Calculated properties

Compound  Case  Theory  Remark  ⟨ECoN⟩ of Zn  Mean distance from Zn to its bonded neighbours [angstrom]  Average Bader charge on the zinc atoms [e]  d_min(Zn–V_O) [angstrom]  Average bond vector change in regions remote from the dopants [angstrom]
freestanding Hf₀.₅Zr₀.₅O₂ membrane with (100) faces and 6 cation layers, derived from the polar oIII polymorph (Pca2_1)  c as polar axis, alternating Hf and Zr planes, 1×2 cell, no passivation, 1 Zn for Hf with 1 O vacancy per cell of 51 Å², dopants in the top cation layer at the face lower in vacuum level before doping  r²SCAN+rVV10  not checked against measurements  3.4  1.926  1.27  2.73  0.02